Relaxed structures from a DFT study of Al on Si's site next to Zn on Si's site in Si (Fd-3m)

They can include metastable forms and reference structures, such as a clean host or a free molecule. Learned potentials proposed many of the starting structures, and made any amorphous part.

A periodic cell (AlSi214Zn, charge -1), relaxed in HSE06:
216
Lattice="16.3327 0 0 0 0 16.3327 0 -16.3327 0" pbc="T T T"
Si 0.683 -15.653 0.68
Si 11.577 -15.655 0.669
Si 6.137 -15.648 0.684
Si 3.407 -12.924 0.683
Si 8.851 -12.93 0.676
Si 14.294 -12.938 0.669
Si 0.681 -10.208 0.68
Si 6.125 -10.205 0.683
Si 11.569 -10.212 0.676
Si 3.401 -7.48 0.691
Si 8.844 -7.486 0.683
Si 14.287 -7.498 0.684
Si 0.68 -4.764 0.685
Si 6.119 -4.761 0.692
Si 11.563 -4.767 0.683
Si 3.403 -2.041 0.686
Si 8.848 -2.042 0.68
Si 14.292 -2.044 0.68
Si 4.769 -14.288 2.04
Si 10.214 -14.293 2.031
Si 15.653 -14.29 2.039
Si 2.046 -11.555 2.037
Si 7.488 -11.569 2.039
Si 12.932 -11.574 2.031
Si 4.764 -8.842 2.046
Si 10.208 -8.849 2.039
Si 15.653 -8.849 2.04
Si 7.481 -6.124 2.046
Si 12.927 -6.13 2.039
Si 10.194 -3.407 2.037
Si 15.651 -3.402 2.045
Si 2.041 -0.679 2.046
Si 7.488 -0.681 2.039
Si 12.93 -0.681 2.038
Si 2.04 -6.116 2.055
Si 4.755 -3.401 2.055
Si 14.293 -15.654 3.402
Si 3.406 -15.646 3.399
Si 8.843 -15.648 3.391
Si 0.682 -12.911 3.383
Si 6.124 -12.924 3.403
Si 11.57 -12.93 3.394
Si 3.401 -10.196 3.409
Si 8.844 -10.205 3.402
Si 14.287 -10.204 3.391
Si 0.674 -7.484 3.404
Si 6.117 -7.477 3.411
Si 11.563 -7.485 3.403
Si 8.836 -4.761 3.409
Si 14.285 -4.767 3.399
Si 3.385 -4.746 3.428
Si 0.676 -2.037 3.409
Si 6.124 -2.035 3.403
Si 11.55 -2.043 3.383
Si 2.042 -14.263 4.735
Si 15.653 -11.552 4.746
Si 12.902 -3.403 4.735
Si 10.191 -0.681 4.746
Si 7.488 -14.288 4.758
Si 12.928 -14.289 4.757
Si 4.763 -11.56 4.764
Si 10.208 -11.569 4.757
Si 2.04 -8.833 4.772
Si 7.481 -8.842 4.764
Si 12.927 -8.849 4.758
Si 4.753 -6.114 4.774
Si 10.199 -6.124 4.764
Si 15.649 -6.123 4.765
Si 2.022 -3.383 4.8
Si 7.472 -3.401 4.772
Si 4.763 -0.678 4.764
Si 15.65 -0.678 4.771
Si 0.694 -15.613 6.089
Si 6.128 -15.646 6.121
Si 11.543 -15.65 6.099
Si 3.406 -12.925 6.121
Si 8.844 -12.924 6.12
Si 14.289 -12.904 6.099
Si 0.68 -10.203 6.124
Si 6.119 -10.196 6.127
Si 11.563 -10.205 6.121
Si 3.385 -7.46 6.142
Si 8.836 -7.48 6.127
Si 14.285 -7.489 6.121
Si 11.564 -4.767 6.121
Si 0.631 -4.739 6.149
Si 6.099 -4.746 6.142
Si 14.252 -2.055 6.089
Si 3.38 -1.992 6.147
Si 8.842 -2.041 6.124
Si 15.656 -14.256 7.438
Si 12.895 -0.684 7.438
Si 4.792 -14.263 7.485
Si 10.203 -14.288 7.479
Si 2.043 -11.566 7.484
Si 7.491 -11.555 7.481
Si 12.928 -11.564 7.479
Si 10.195 -8.851 7.481
Si 4.755 -8.833 7.488
Si 15.651 -8.843 7.486
Si 12.902 -6.153 7.485
Si 2.022 -6.088 7.505
Si 7.472 -6.116 7.487
Si 4.728 -3.383 7.505
Si 10.205 -3.404 7.484
Si 15.542 -3.398 7.49
Si 7.482 -0.679 7.486
Si 2.038 -0.571 7.489
Zn 0.891 -2.252 8.637
Si 14.276 -15.637 8.727
Si 8.847 -15.653 8.845
Si 3.438 -15.613 8.833
Si 0.685 -12.932 8.843
Si 6.144 -12.911 8.845
Si 11.571 -12.932 8.84
Si 3.403 -10.203 8.847
Si 8.848 -10.208 8.846
Si 14.292 -10.208 8.845
Si 11.55 -7.505 8.845
Si 8.842 -4.764 8.847
Si 14.252 -4.799 8.833
Si 11.571 -2.045 8.843
Si 0.676 -7.479 8.851
Si 6.124 -7.484 8.853
Si 3.379 -4.739 8.896
Si 6.118 -2.037 8.851
Si 2.09 -14.256 10.204
Si 7.489 -14.29 10.207
Si 12.947 -14.308 10.173
Si 4.781 -11.552 10.207
Si 10.211 -11.572 10.202
Si 15.658 -11.571 10.202
Si 2.041 -8.843 10.209
Si 7.487 -8.849 10.207
Si 12.93 -8.85 10.207
Si 4.762 -6.123 10.211
Si 10.191 -6.142 10.207
Si 15.65 -6.116 10.21
Si 12.895 -3.451 10.204
Si 7.482 -3.402 10.209
Si 4.756 -0.678 10.21
Si 10.21 -0.686 10.202
Si 2.037 -3.398 10.318
Al 15.569 -0.598 10.291
Si 6.125 -15.654 11.567
Si 11.595 -15.67 11.551
Si 0.8 -15.637 11.584
Si 14.309 -12.956 11.551
Si 3.428 -12.904 11.571
Si 8.858 -12.938 11.566
Si 0.683 -10.208 11.568
Si 6.137 -10.204 11.573
Si 11.577 -10.219 11.566
Si 3.406 -7.489 11.575
Si 8.843 -7.498 11.573
Si 14.293 -7.486 11.567
Si 0.694 -4.799 11.608
Si 6.128 -4.767 11.575
Si 11.543 -4.789 11.571
Si 14.276 -2.161 11.584
Si 3.438 -2.055 11.608
Si 8.848 -2.044 11.568
Si 4.77 -14.289 12.932
Si 10.229 -14.305 12.916
Si 15.687 -14.308 12.913
Si 2.048 -11.564 12.932
Si 7.496 -11.574 12.928
Si 12.944 -11.589 12.916
Si 10.214 -8.857 12.928
Si 4.769 -8.849 12.933
Si 15.653 -8.85 12.93
Si 7.488 -6.13 12.933
Si 12.928 -6.131 12.932
Si 10.203 -3.409 12.932
Si 7.489 -0.681 12.93
Si 12.947 -0.715 12.913
Si 2.043 -6.153 12.958
Si 15.656 -3.451 12.965
Si 4.792 -3.403 12.958
Si 2.09 -0.684 12.965
Si 8.859 -15.655 14.283
Si 14.309 -15.67 14.265
Si 3.428 -15.65 14.317
Si 0.687 -12.932 14.289
Si 6.133 -12.93 14.29
Si 11.578 -12.939 14.282
Si 3.407 -10.205 14.297
Si 8.851 -10.212 14.291
Si 14.294 -10.219 14.283
Si 0.682 -7.505 14.31
Si 6.124 -7.485 14.297
Si 11.57 -7.494 14.29
Si 3.406 -4.767 14.296
Si 8.844 -4.767 14.297
Si 14.289 -4.789 14.317
Si 0.685 -2.045 14.289
Si 6.144 -2.043 14.31
Si 11.571 -2.048 14.289
Si 7.496 -14.293 15.647
Si 12.944 -14.305 15.631
Si 10.215 -11.576 15.645
Si 15.658 -11.572 15.649
Si 12.932 -8.857 15.647
Si 10.211 -0.686 15.649
Si 2.048 -14.288 15.658
Si 4.77 -11.569 15.652
Si 2.046 -8.851 15.665
Si 7.488 -8.849 15.652
Si 4.763 -6.124 15.661
Si 10.208 -6.131 15.652
Si 15.653 -6.142 15.669
Si 2.043 -3.404 15.655
Si 7.491 -3.407 15.666
Si 12.928 -3.409 15.657
Si 4.781 -0.681 15.669
Si 15.658 -0.686 15.65

A periodic cell (AlSi214Zn, charge -1), relaxed in HSE06:
216
Lattice="16.3327 0 0 0 0 16.3327 0 -16.3327 0" pbc="T T T"
Zn 14.081 -1.831 0.469
Si 0.696 -4.779 0.561
Si 6.13 -15.652 0.68
Si 11.593 -15.676 0.729
Si 0.72 -15.617 0.666
Si 3.422 -12.911 0.678
Si 8.848 -12.931 0.686
Si 14.296 -12.937 0.684
Si 0.68 -10.208 0.678
Si 6.124 -10.207 0.679
Si 11.568 -10.213 0.681
Si 3.401 -7.484 0.673
Si 8.828 -7.505 0.678
Si 14.287 -7.484 0.676
Si 6.124 -4.763 0.678
Si 11.534 -4.803 0.666
Si 3.401 -2.038 0.676
Si 8.854 -2.046 0.684
Si 4.781 -14.274 2.04
Si 10.209 -14.292 2.043
Si 15.655 -14.299 2.043
Si 2.042 -11.566 2.04
Si 7.484 -11.567 2.04
Si 12.93 -11.573 2.042
Si 10.191 -8.864 2.04
Si 4.761 -8.844 2.035
Si 15.646 -8.845 2.035
Si 12.882 -6.159 2.037
Si 2.025 -6.108 2.006
Si 7.483 -6.125 2.04
Si 4.762 -3.397 2.035
Si 10.216 -3.405 2.043
Si 7.49 -0.681 2.042
Si 2.076 -0.633 2.037
Al 15.735 -3.486 2.124
Si 12.934 -0.685 2.151
Si 3.429 -15.627 3.404
Si 8.844 -15.649 3.408
Si 14.277 -15.617 3.441
Si 0.679 -12.93 3.4
Si 6.129 -12.918 3.406
Si 11.566 -12.927 3.408
Si 3.395 -10.197 3.399
Si 8.835 -10.212 3.406
Si 14.289 -10.208 3.401
Si 0.663 -7.46 3.384
Si 6.113 -7.478 3.399
Si 11.544 -7.512 3.404
Si 8.847 -4.762 3.4
Si 14.172 -4.779 3.417
Si 3.377 -4.746 3.384
Si 6.124 -2.039 3.401
Si 11.534 -2.028 3.441
Si 0.696 -1.922 3.417
Si 2.028 -8.827 4.749
Si 4.743 -6.111 4.749
Si 15.617 -6.108 4.746
Si 2.025 -3.368 4.746
Si 2.044 -14.285 4.765
Si 7.484 -14.286 4.766
Si 12.929 -14.263 4.791
Si 4.758 -11.559 4.761
Si 10.203 -11.567 4.766
Si 15.652 -11.566 4.763
Si 12.923 -8.852 4.765
Si 7.476 -8.841 4.761
Si 10.202 -6.127 4.765
Si 7.483 -3.402 4.764
Si 12.882 -3.399 4.798
Si 4.769 -0.674 4.765
Si 10.18 -0.68 4.791
Si 15.649 -0.633 4.798
Si 6.127 -15.648 6.13
Si 11.566 -15.649 6.129
Si 3.402 -12.922 6.123
Si 8.847 -12.93 6.13
Si 14.29 -12.911 6.143
Si 0.678 -10.197 6.116
Si 6.121 -10.204 6.124
Si 11.565 -10.211 6.13
Si 3.394 -7.477 6.115
Si 8.839 -7.485 6.123
Si 14.285 -7.484 6.122
Si 6.113 -4.761 6.116
Si 0.663 -4.746 6.098
Si 3.401 -2.035 6.122
Si 8.828 -2.04 6.143
Si 14.287 -2.038 6.122
Si 0.683 -15.627 6.15
Si 11.544 -4.766 6.15
Si 4.763 -14.285 7.485
Si 10.208 -14.291 7.494
Si 15.651 -14.274 7.502
Si 2.039 -11.559 7.48
Si 7.484 -11.567 7.486
Si 12.926 -11.564 7.498
Si 4.757 -8.84 7.478
Si 10.202 -8.847 7.485
Si 15.647 -8.844 7.482
Si 2.028 -6.111 7.465
Si 7.476 -6.122 7.48
Si 12.923 -6.127 7.49
Si 4.761 -3.397 7.482
Si 10.191 -3.402 7.502
Si 15.646 -3.397 7.483
Si 2.044 -0.674 7.49
Si 7.481 -0.676 7.498
Si 12.928 -0.679 7.488
Si 3.409 -15.648 8.849
Si 6.127 -12.93 8.849
Si 3.403 -10.204 8.842
Si 8.847 -10.211 8.849
Si 14.291 -10.207 8.845
Si 0.678 -7.478 8.835
Si 6.121 -7.486 8.842
Si 11.565 -7.492 8.849
Si 3.395 -4.761 8.835
Si 14.289 -4.763 8.846
Si 0.68 -2.039 8.846
Si 6.124 -2.041 8.845
Si 8.853 -15.654 8.857
Si 14.292 -15.652 8.851
Si 0.684 -12.918 8.85
Si 11.571 -12.936 8.857
Si 8.835 -4.768 8.85
Si 11.568 -2.042 8.851
Si 2.045 -14.286 10.205
Si 7.491 -14.291 10.212
Si 12.932 -14.299 10.221
Si 4.764 -11.567 10.205
Si 10.208 -11.574 10.212
Si 15.652 -11.567 10.205
Si 12.926 -8.86 10.202
Si 2.039 -8.841 10.197
Si 7.484 -8.847 10.205
Si 4.758 -6.122 10.197
Si 10.203 -6.128 10.205
Si 15.652 -6.125 10.204
Si 2.042 -3.402 10.204
Si 7.484 -3.402 10.205
Si 12.93 -3.404 10.211
Si 4.777 -0.676 10.202
Si 10.216 -0.682 10.221
Si 15.653 -0.681 10.211
Si 14.29 -7.505 11.549
Si 3.422 -2.04 11.549
Si 6.136 -15.654 11.574
Si 11.587 -15.67 11.594
Si 0.687 -15.649 11.565
Si 3.408 -12.93 11.569
Si 8.855 -12.938 11.576
Si 14.298 -12.931 11.569
Si 0.684 -10.212 11.556
Si 6.127 -10.211 11.568
Si 11.571 -10.219 11.574
Si 3.402 -7.485 11.56
Si 8.847 -7.491 11.569
Si 0.679 -4.762 11.568
Si 6.129 -4.768 11.556
Si 11.566 -4.77 11.565
Si 8.848 -2.048 11.569
Si 14.296 -2.046 11.575
Si 4.772 -14.291 12.93
Si 10.219 -14.302 12.94
Si 15.655 -14.292 12.93
Si 2.045 -11.567 12.924
Si 7.491 -11.574 12.929
Si 12.932 -11.583 12.938
Si 10.208 -8.855 12.93
Si 15.651 -8.864 12.912
Si 4.763 -8.847 12.923
Si 12.929 -6.152 12.901
Si 2.044 -6.127 12.923
Si 7.484 -6.128 12.924
Si 4.781 -3.402 12.912
Si 10.209 -3.405 12.93
Si 15.655 -3.405 12.938
Si 2.069 -0.68 12.901
Si 7.5 -0.682 12.938
Si 12.95 -0.7 12.966
Si 8.872 -15.67 14.308
Si 14.341 -15.675 14.314
Si 3.408 -15.649 14.287
Si 11.587 -12.956 14.308
Si 0.687 -12.927 14.287
Si 6.136 -12.936 14.293
Si 3.409 -10.211 14.286
Si 8.853 -10.219 14.293
Si 14.292 -10.213 14.29
Si 0.683 -7.512 14.265
Si 6.127 -7.492 14.286
Si 11.566 -7.491 14.287
Si 3.429 -4.766 14.265
Si 8.844 -4.77 14.287
Si 14.277 -4.803 14.255
Si 11.593 -2.091 14.314
Si 0.72 -2.028 14.255
Si 6.13 -2.042 14.29
Si 4.777 -11.564 15.647
Si 2.044 -8.852 15.645
Si 7.481 -8.86 15.647
Si 12.928 -8.85 15.65
Si 15.649 -6.159 15.604
Si 4.769 -6.127 15.645
Si 2.076 -3.399 15.604
Si 4.767 -0.679 15.65
Si 2.069 -14.263 15.651
Si 7.5 -14.299 15.653
Si 12.949 -14.328 15.671
Si 10.216 -11.583 15.653
Si 15.653 -11.573 15.652
Si 10.18 -6.152 15.651
Si 12.934 -3.512 15.655
Si 7.49 -3.404 15.652
Si 10.245 -0.7 15.671
Si 15.762 -0.684 15.655
